## cotunnite-type ZrO2 [Pnma]
r2SCAN meta-GGA results
magnetic moment: 0.00 μB/atom

## Ga2SSe2 [No. 9]
r²SCAN+rVV10 results
magnetic moment: 0.00 μB/atom

## KRbSe2Te [No. 8]
HSE06 hybrid DFT results
magnetic moment: 0.00 μB/atom

## Ag3Br4Na [No. 221]
r²SCAN+rVV10 results
magnetic moment: 0.00 μB/atom